Crystal, Case, Method, Remark, Result
a-InGaZnO₄ (cooling rate 3 K/ps), "O atom (neighbours Zn at 1.89 Å (which has 5 O), Zn at 1.94 Å (4 O), Zn at 1.99 Å (5 O), Zn at 2.10 Å (5 O)), defect-free, quenched sample 5, 1 eV broadening, energy scale calibrated to ZnO's measured peak", r²SCAN with a full core hole, not checked against measurements; a learned potential made the glass, O K-edge absorption cross section at the 1st of 2 peaks 1.28 Mb; O K-edge absorption cross section at the 2nd of 2 peaks 0.65 Mb
amorphous In-Ga-Zn oxide (In:Ga:Zn = 1:4:1), "O atom (neighbours Ga at 1.82 Å (which has 4 O), Zn at 1.87 Å (4 O), Zn at 1.95 Å (4 O)), defect-free, quenched sample 6, rearranged to a lower form, 1 eV broadening, energy scale calibrated to ZnO's measured peak", r²SCAN with a full core hole, not checked against measurements; a learned potential made the glass, O K-edge absorption cross section at the 1st of 2 peaks 1.27 Mb; O K-edge absorption cross section at the 2nd of 2 peaks 0.32 Mb
amorphous In-Zn oxide (In:Zn = 2:1), "O atom (neighbours In at 2.15 Å (which has 6 O), In at 2.16 Å (5 O), In at 2.22 Å (6 O), Zn at 2.39 Å (5 O)), defect-free, quenched sample 5, 1 eV broadening, energy scale calibrated to ZnO's measured peak", r²SCAN with a full core hole, not checked against measurements; a learned potential made the glass, O K-edge absorption cross section at the 1st of 3 peaks 1.05 Mb; O K-edge absorption cross section at the 2nd of 3 peaks 0.71 Mb; O K-edge NEXAFS cross section at the 3rd of 3 maxima 0.43 Mb
Ga-Zn-O in the amorphous phase (Ga:Zn at. ratio 2:1), "O atom (neighbours Ga at 1.81 Å (which has 4 O), Zn at 1.84 Å (4 O), Zn at 1.95 Å (4 O)), defect-free, quenched sample 5, 1 eV broadening, energy scale calibrated to ZnO's measured peak", LAK with a full core hole on r²SCAN geometries, not checked against measurements; a learned potential made the glass, O K-edge absorption cross section at the 1st of 3 peaks 1.11 Mb; O K-edge absorption cross section at the 2nd of 3 peaks 0.47 Mb; O K-edge NEXAFS cross section at the 3rd of 3 maxima 0.42 Mb